Task: estimate the r2SCAN result for IrAgCu6 [P4/mmm].
Answer: a-axis length 3.702 Å and c 7.345 Å

Task: estimate the r2SCAN result for CaNiGa4 [Pmma].
Answer: a-axis length 7.559 Å, unit-cell parameter b 3.967 Å, c 6.885 Å, mass density 6.075 g/cm3, average nearest-neighbor distance 2.533 Å and shortest interatomic distance d_min 2.287 Å

Task: estimate the r2SCAN result for Ga_In in ScRhCoIn [F-43m] (sublattice concentration 1/8).
Answer: a-axis length 6.261 Å, mean distance between the dopant and its 8 nearest neighbours 2.642 Å and volumetric strain based on volume per atom -1.273 %

Q: What does r²SCAN+D3(BJ) give for Ta substituting for Mo in Nb2Mo2O11 [R-3m] (1 in 4)?
A: The a-axis length is 5.655 Å, the c is 25.17 Å, the mean distance between the dopant and its 4 nearest neighbours is 1.842 Å and the volumetric strain based on volume per atom is 0.743 %.

Q: What does r2SCAN give for Li_Zn in B2 YbZn [Pm-3m] (sublattice concentration 1/16)?
A: The a-axis length is 3.555 Å, the mean distance between the dopant and its 8 nearest neighbours is 3.145 Å and the volumetric strain based on volume per atom is 0.912 %.

Q: What does r2SCAN give for AuCu5Zn2 [Pbam]?
A: The a-axis length is 5.217 Å, the unit-cell parameter b is 10.44 Å and the c is 3.741 Å.

Q: What does rVV10 give for F_O (site 4 of 6) in VO3 [C2/m] (sublattice concentration 1/24)?
A: The a-axis length is 11.73 Å, the unit-cell parameter b is 3.664 Å, the c is 10.46 Å, the mean distance between the dopant and its 3 nearest neighbours is 2.118 Å and the volumetric strain based on volume per atom is 0.466 %.

Task: estimate the PBEsol result for Mg_Ni in BaNiO3 [P63mc] (sublattice concentration 1/6).
Answer: a-axis length 5.581 Å, c 4.852 Å, mean distance between the dopant and its 6 nearest neighbours 2.058 Å and volumetric strain based on volume per atom 1.015 %

Task: estimate the r2SCAN result for MgPb4S4Se [Imm2].
Answer: a-axis length 4.091 Å, unit-cell parameter b 5.950 Å, c 21.01 Å, mass density 6.884 g/cm3, average nearest-neighbor distance 2.826 Å and shortest interatomic distance d_min 2.637 Å

Task: estimate the HSE06 result for Se_O (site 2 of 5) in coesite (SiO2) [C2/c] (sublattice concentration 1/16).
Answer: a-axis length 7.277 Å, unit-cell parameter b 12.54 Å, c 7.219 Å, mean distance between the dopant and its 2 nearest neighbours 2.186 Å and volumetric strain based on volume per atom 5.561 %

Task: estimate the r²SCAN+D3(BJ) result for Br_O in O1-NiO2 [P-3m1] (5.56% Br substitution).
Answer: a-axis length 2.802 Å, c 4.944 Å, mean distance between the dopant and its 3 nearest neighbours 2.391 Å and volumetric strain based on volume per atom 15.36 %

Task: estimate the r2SCAN result for LaNb2O6 [C2/m].
Answer: a-axis length 9.611 Å, unit-cell parameter b 4.066 Å, c 7.246 Å, mass density 5.450 g/cm3, average nearest-neighbor distance 1.990 Å and conventional unit cell angle β 115.1 degrees